HSE06+D3(BJ) run on HfSn₃S₂Se₆ (Pm, monoclinic) finished: theoretical widest band gap in the vicinity of the Fermi level = 0.370 eV, theoretical E_gap (HOMO-LUMO) = 0.370 eV
HISS run on Ge6SiC (Cm), (010) surface, 5.6 Å film (remark: doubtful: it includes the strain energy of another functional's geometry) finished: specific surface energy = 1.09 J m-2
r2SCAN run on MgMnO₂ (P2₁/m, monoclinic), neutral O self-interstitial (Oᵢ), 32-atom cell finished: total spin magnetic moment of the cell = 0.000 Bohr magnetons, largest single-site spin moment (m_max) = 4.462 Bohr magnetons
PBEsol run on HfGaS (P4/nmm, tetragonal), neutral S self-interstitial (Sᵢ), 48-atom cell, from the pure elements finished: defect formation energy = 1.27 eV